Simulation summary

crystal  symmetry  functional  migration barrier for Cl by vacancies along the easiest path, by HSE06 [eV]
cesium lithium terbium chloride (Cs$_{2}$LiTbCl$_{6}$)  Fm$\bar{3}$m  a search for hops corrected in HSE06 (with a learned potential, which alone relaxed some or all structures)  0.752